Simulation summary

formula	space group	case	functional	remark	result
LaFe4B4	P42/n	-	DFT-PBE	-	a-axis length 7.107 Å; c-axis length 3.805 Å
Ce3Sn	Pm-3m, cubic	-	DFT (LDA)	-	mass per unit volume 9.020 g/cc; ⟨dNN⟩ 3.274 Å; a-axis length 4.630 Å; average distance from the Sn site to its 12 nearest neighbors 3.274 Å
CsKTeCl6	F-43m	-2% uniaxial strain along [110]	DFT-PBE	-	mass per unit volume 2.915 g/cc; ⟨dNN⟩ 2.805 Å; minimum first-shell coordination distance d_min of Cl 2.559 Å; longest Cl bond length in the first coordination shell 2.565 Å; average Poisson strain 0.551 %
thallium tantalum selenide	I-43m, cubic	-	DFT-PBEsol	-	static εr 19.9
Li2PbWO6	P4/m, tetragonal	keeping the Li2GeWO6 lattice	WC	-	CBM effective mass 0.31 m_0
Re3Ir	I4/mmm, tetragonal	(001) in-plane biaxial strain of -1%	DFT-r2SCAN	-	density of electronic states g(E) within roughly 0.2 eV on either side of the Fermi level 0.685 states/eV per atom; average Fermi velocity 6.033 10⁵ m/s; strain-induced change in total energy 6.343 meV atom⁻¹; average in-plane normal stress (+ tensile, − compressive) -7.220 GPa
PbGeCTe	-	sheet, +2% biaxial strain in its plane	DFT-PBE	doubtful	work function φ 3.35 eV
ZrS2	-	sheet, -2% biaxial strain in its plane	HSE06@PBE	-	calculated Eg (direct) 2.848 eV